According to the Boltzmann equation for a metal (on r²SCAN's electron-phonon coupling, with PBEsol's spin-orbit correction), Hf6O in R-3 has an electronic mean free path ℓ at T = 300 K from r²SCAN, with any spin–orbit coupling correction included of 7.6 nm, a phonon-limited electrical resistivity at 300 K of 61.81 micro-ohm cm, a r2SCAN square-wire resistivity ρ (w = 8 nm, T = 300 K, any SOC correction included) of 77.2 micro-ohm cm, a Drude momentum relaxation time of electrons at 300 K in r2SCAN, with any spin-orbit coupling correction included of 19.3 fs, a r2SCAN electrical resistivity anisotropy ratio (max/min, including any SOC correction) of 1.61 and a ρ_ph(300 K) along the best-conducting direction (r2SCAN, SOC-corrected where applicable) of 46.27 micro-ohm cm.
According to phonons alone in r²SCAN, at 300 K, Li2 Pd1 Si1 in P42/mmc, No. 131 has an electronic mean free path ℓ at T = 300 K from r²SCAN, with any spin–orbit coupling correction included of 19.7 nm and a phonon-limited electrical resistivity at 300 K of 12.07 micro-ohm cm.